Computed values

Formula, Symmetry, System, Functional, Remark, Result, experiment
V3Al, Pm-3n, "+1.5% uniaxial strain along [110], other dimensions held", r²SCAN, -, total magnetic moment per atom 0.43 μ_B/atom, -
scheelite SrWO4, I41/a, -, GGA-PBEsol, -, ΔEf -2.71 eV atom⁻¹, formation enthalpy -398.3 kcal/mol (298 K)
CaPdNiP2, I-4m2, -, GGA-PBEsol, -, electrical resistivity at 300 K 16.7 uOhm cm, -
Pb3Hg2ZnS6, P3m1, -, LDA, -, theoretical band-gap energy 0.49 eV, -
ScBrI2, P21/m, -, DD-RSH-CAM+SOC, -, theoretical band-gap energy 3.70 eV, -
CaMg2Se3, P-3m1, -, GGA-PBEsol, -, bulk modulus B 61 GPa, -
Pt3Cu2Ge, Cmmm, -, r²SCAN, -, lowest zone-center optical phonon frequency (negative if imaginary) 31.63 cm^-1, -
AgMn2InTe4, I-42m, -1.5% (001) biaxial strain, MS0, -, total magnetic moment per atom 0.00 μ_B/atom, -
MgSc2SiO6, R3, -, GGA-PBEsol, -, theoretical smallest valence-to-conduction band gap at the same k-point 4.668 eV, -
MnCuZn6, P4/mmm, -, r2SCAN+rVV10, -, volume per atom 13.3 A^3/atom, -
ordered Ba0.5Sr0.5PtGe3, Amm2, "ε_[001] = -1.5%, uniaxial", HSE, without LO-TO splitting, highest Γ-point phonon frequency 237 cm^-1, -
BaCa3Se4, Pm-3m, -, r²SCAN, -, volume per atom 29.4 A^3/atom, -
InAlPSb, R3m, -2.4% biaxial strain in the (0001) plane, PET-MAD-S 1.6 (machine-learned potential), -, average lattice thermal conductivity at 300 K 12.55 W/mK; lattice contribution to the thermal conductivity normal to the c axis at 300 K 14.14 W/mK; c-axis lattice thermal conductivity at 300 K 9.368 W/mK; average κL at 300 K (isotopically pure) 12.59 W/mK, -
AuCuHgSiS4, I-4, -, TM, -, ΔEf -0.26 eV atom⁻¹, -
NiCu2Sn2, P-6m2, -, HSE, -, bulk modulus B 109 GPa, -
LiBaZnF6, P312, -, mBEEF, "doubtful: a missing or small moment may come from starting with too little spin, or none", DOS within ~0.2 eV of EF 1.016 states/eV per atom, -